r2SCAN+rVV10 gives B on the Si site (B_Si) (site 4 of 6) in Sn2Ge2Si3 [Cm, monoclinic] (1 in 18) (remark: doubtful: it includes the strain energy of another functional's geometry) a substitution energy of 1.21 eV.